Simulation summary

When a 2D form of TiSnSe$_{4}$ (-0.75% biaxial strain in its plane) is calculated with DFT (PBEsol), the mean distance to the nearest neighbour is 2.576 Å, the height between the outermost atoms is 3.169 Å, the shortest distance from Se to its first shell of neighbours is 2.553 Å and the longest distance from Se to its first shell of neighbours is 2.726 Å. When SrLa2P2Cl2 (Cc) (+1% biaxial strain in the (001) plane, other dimensions held) is calculated with DFT (PBEsol), the mean distance to the nearest neighbour is 2.877 Å, the shortest distance from Cl to its first shell of neighbours is 2.895 Å and the longest distance from Cl to its first shell of neighbours is 3.779 Å. When CdMg$_{3}$S$_{2}$Se$_{2}$ (Cmm2) (+1.5% biaxial strain in the (001) plane, other dimensions held) is calculated with DFT (PBEsol), the mean distance to the nearest neighbour is 2.520 Å, the shortest distance from Se to its first shell of neighbours is 2.581 Å and the longest distance from Se to its first shell of neighbours is 2.638 Å. We ran DFT (PBE) on Ba$_{3}$HfTi$_{2}$O$_{9}$ (P4/mmm) (+2% uniaxial strain along [001], other dimensions held) and found that its mean distance to the nearest neighbour is 2.200 Å, its shortest distance from Hf to its first shell of neighbours is 2.047 Å and its longest distance from Hf to its first shell of neighbours is 2.177 Å. When Mn$_{6}$AuAlC$_{2}$ (P4/mmm) (on the lattice of Mn6CuAlC2) is calculated with DFT (PBEsol), the mean distance to the nearest neighbour is 2.032 Å and the mean distance from the Au site to its 12 nearest neighbours is 2.724 Å. We ran DFT (r2SCAN) on WMoO$_{5}$ (Amm2) (+3.6% biaxial strain in the (001) plane, other dimensions held) and found that its mean distance to the nearest neighbour is 1.941 Å, its shortest distance from O to its first shell of neighbours is 1.842 Å and its longest distance from O to its first shell of neighbours is 2.505 Å. We ran DFT (PBEsol) on Al$_{8}$P$_{4}$Sb$_{3}$As (R3m) (-4.5% biaxial strain in the (0001) plane, other dimensions held) and found that its mean distance to the nearest neighbour is 2.373 Å, its shortest distance from Al to its first shell of neighbours is 2.304 Å and its longest distance from Al to its first shell of neighbours is 2.575 Å. When TiPtSSe$_{3}$ (P3m1) (on the lattice of SnPtSSe3) is calculated with PBE+D3(BJ), the mean distance to the nearest neighbour is 2.532 Å and the mean distance from the Ti site to its 6 nearest neighbours is 2.563 Å.